Calculated properties

DFT-HSE06 predicts that Ti2InAl in P4/mmm (+1.6% biaxial strain in the (100) plane, other dimensions held) has a theoretical Eg of 0.00 eV.